Calculated properties

Compound & Symmetry & Method & Elastic shear modulus [GPa] & Modulus of elasticity [GPa] & Poisson's coefficient ν & ρ$_{calc}$ [g/cm3] & Bulk modulus −V(∂P/∂V) [GPa] & Universal anisotropy index (5G_V/G$_R$ + K$_V$/K$_R$ − 6) \\
\hline
NbMoB3 & Cmcm & r2SCAN & 217 & 527 & 0.21 & 7.61 & 307 & 0.14 \\